{"formula": "Ba2CdO3", "sg": "No. 164", "xc": "SevenNet-0 (machine-learned potential)", "remark": "without LO-TO splitting", "highest-frequency Γ mode without LO–TO splitting [1/cm]": 365}